Calculated properties

Crystal, Case, Theory, Remark, log10 of the attempt frequency for reaction from the adsorbed state in s⁻¹ at 250 °C, "log10 of the first-order rate constant for reaction of the adsorbed species, in s⁻¹, at 250 °C"
bare amorphous HfO2, "reaction Mo(CO)6 → MoC6O6* (in which its C bonds to the surface's O), 1.19 nm² cell, gas at 10 Pa", transition-state theory on r2SCAN+rVV10, this method missed its lab check on sticking probabilities; one patch of a glass that a learned potential made, 12.5, 8.2